Calculated properties

We ran DFT-r2SCAN on an O atom (bonded to 2 In and 1 Zn; 3.02 Å from the defect) at interstitial H (charge +1; as a hydroxyl; nearest metals Ga at 2.5 Å, Ga at 2.6 Å, In at 2.6 Å, In at 2.7 Å and In at 2.7 Å) in InGaZnO4 (amorphous, quench rate = 3 K/ps) (remark: not checked against measurements; a learned potential made the glass; without the cell's charged background, about 0.2 eV higher per unit of positive charge; with the core hole its sign may differ) and found that its initial-state chemical shift of the O 1s binding energy from its mean in the defect-free film is -0.50 eV and its change in the atom's initial-state O 1s binding energy on introducing the defect is 0.15 eV. When one H2O molecule in Si44O66 model of amorphous SiOₓ with x = 1.5 is calculated with rev-vdW-DF2 on r²SCAN+rVV10 geometries (remark: not checked against measurements; the glass is a bond-switching model), the incorporation energy at the lowest-energy site (relative to the isolated gas species, negative if bound, median of 5 supercells) is -0.57 eV. When the reaction SiBr4(g) + SiH4(g) → SiH3SiBr3(g) + HBr(g) is calculated with r²SCAN-D4//ωB97X-D3(BJ) (remark: not checked against measurements), the ΔrH(298 K) is 70.8 kJ mol⁻¹. We ran DFT-r2SCAN on 3C-SiC (F-43m) with Bi on 6.25% of the C sites (3.0×10²¹ cm⁻³) (periodic array of neutral dopants, at the undoped r2SCAN lattice, no spin-orbit coupling) (remark: not checked against measurements) and found that its electron Fermi energy (EF − Ec) with the donors replaced by host atoms and their electrons compensated by jellium is 0.963 eV. When a surface Hf atom (bonded to 6 O, and to Cl of the adsorbate; 1.8 Å below the adsorbate-free surface's top heavy atom; one of 3 alike) beside reacted ZrCl4 (split into Cl3Zr (on Hf and O) and Cl (on Hf)) on hydroxylated monoclinic HfO2(-111), with 2.3 terminal OH and 2.3 bridging OH per nm² (coverage 0.76 per nm²) is calculated with PBEsol ΔSCF on r²SCAN+rVV10 geometries (remark: its lab check passed, but had no case like this; its calibration, in a metal, may not carry over; other products may be lower; less sure for a transition metal in a compound), the Hf 4f7/2 binding energy (referenced to the vacuum level of the adsorbate-free surface, calibrated to one measured line) is 21.05 eV. When substitutional Cu on the Sn site in freestanding 1T-SnS2 monolayer is calculated with DFT-HSE06 (remark: not checked against measurements), the formation energy when neutral (from fcc Cu and α-Sn) is 2.76 eV. We ran harmonic transition-state theory on r²SCAN+rVV10//rev-vdW-DF2 on the elementary step SiF2N(CH3)2* + * → SiFN(CH3)2* + F* on CoSi2(111) with Si termination (remark: the same calculation in rev-vdW-DF2 missed its lab check on barriers) and found that its base-10 logarithm of the forward reaction rate constant in s⁻¹ at 200 °C is 2.7, its base-10 logarithm of the forward reaction rate constant in s⁻¹ at 300 °C is 4.5, its base-10 logarithm of the forward reaction rate constant in s⁻¹ at 400 °C is 5.8 and its log10 of the site-normalized backward rate constant in s⁻¹ at unit coverages, 300 °C is 11.2. When a carbon interstitial in w-AlN is calculated with DD-RSH-CAM (remark: a lower state may be missing; this method missed its lab check on levels), the emission FWHM at 300 K for hole capture in charge state 0 is 0.91 eV. We ran scalar-relativistic r²SCAN on a free pair of neutral manganese and palladium atoms (spin-polarized (unrestricted), lowest state found) and found that its S² expectation value at an internuclear distance of 1.2 Å is 0.76, its S² expectation value at an internuclear distance of 1.3 Å is 0.76, its S² expectation value at an internuclear distance of 1.4 Å is 8.78, its S² expectation value at an internuclear distance of 1.5 Å is 8.79, its S² expectation value at an internuclear distance of 1.6 Å is 8.81 and its S² expectation value at an internuclear distance of 1.8 Å is 8.84. When the reaction Ru(C6H6)* + O* → Ru(cyclo[CCHCHCHCHCH])* + OH* on Ru(0001) is calculated with rev-vdW-DF2 (remark: this method puts whole depositions too far uphill), the reaction energy for separately adsorbed reactants and products is 0.51 eV. We ran r²SCAN+rVV10 on a vacant O site near the interface of amorphous Al2O3 on bixbyite-phase In2O3(001) (4.7 Å into the bixbyite In2O3 from interface 1, total charge 0, reaction: the O vacancy + H2 → 2 H on its cations) (remark: one path at one site in one model; an end point may not be fully relaxed; not checked against measurements) and found that its saddle-point energy relative to the neutral site and H2 at infinite separation is 1.65 eV and its energy of the reaction-path end point relative to the neutral site and H2 at infinite separation is 0.33 eV. We ran LAK on r²SCAN geometries on an O atom (bonded to 3 In and 1 Zn; 3.15 Å from the defect) at an O vacancy holding one H (charge -1; as H on metal; the missing O was bonded to 3 In and 1 Zn; nearest metals In at 2.0 Å, In at 2.1 Å, Zn at 2.3 Å, In at 2.5 Å and Zn at 3.3 Å) in amorphous indium gallium zinc oxide with an atomic ratio of In:Ga:Zn = 2:1:1 (remark: such values missed their lab check; a learned potential made the glass; it may ionize in a larger cell; metals trap two of the electrons, and in HSE06 such forms are almost never as stable as charge +1; includes a lasting rearrangement of the glass) and found that its C_Q (e²qQ/h) of ¹⁷O is 2.33 MHz. When a Ge atom (bonded to 2 Si at 2.36 to 2.38 Å, 1 Ge at 2.44 Å and 1 Sb at 2.63 Å; bonded to the added Sb; 1.8 Å into the Si0.75Ge0.25 from the Si0.75Ge0.25/SiO2 interface at the channel's lower face) at a Si dangling bond (backed by two Ge and one O) with Sb in place of the Si (charge 0; at the Si0.75Ge0.25/SiO2 interface at the channel's lower face) in a stack of HfO2/SiO2 on Si0.75Ge0.25(001) strained to Si is calculated with HSE06 ΔSCF (remark: atoms' shifts narrowly missed their lab check; one small model of the interface; the alloy is an ordered stand-in), the XPS binding-energy shift of Ge 2p from the same atom's defect-free value is 0.06 eV. We ran r²SCAN+rVV10 on a substrate-free Hf0.5Zr0.5O2 film 6 cation layers thick, cut parallel to the (001) plane of the tetragonal P42/nmc crystal (orientation given in the axes of a 3.6 × 3.6 × 5.2 Å cell, Hf planes alternating with Zr planes, 3 H2O per surface, in-plane cell area 26 Å²) (remark: not checked against measurements; the film left that phase as it relaxed, and what it became depends on the search) and found that its layer-averaged cation Bader charge (cation layer 1 from the surface, mean of top and bottom) is 2.69 e, its layer-averaged cation Bader charge (cation layer 2 from the surface, mean of top and bottom) is 2.67 e and its layer-averaged cation Bader charge (cation layer 3 from the surface, mean of top and bottom) is 2.67 e. We ran HISS on interstitial H near the interface of Si3N4 on Si(001) (1.3 Å into the amorphous Si3N4 from interface 2, bonded to 1 N at charge +1, bonded to 1 Si at charge -1) (remark: one site in one model; shallow levels aren't counted) and found that its most stable charge state over the full Si bandgap is 1 e. We ran CCSD(T)//ωB97X-D3(BJ) on the gas-phase dissociation MoOCl3 → MoOCl2 + Cl (remark: not checked against measurements; some of this molecule's thresholds have a large triples correction) and found that its bond dissociation energy D_0 is 3.28 eV.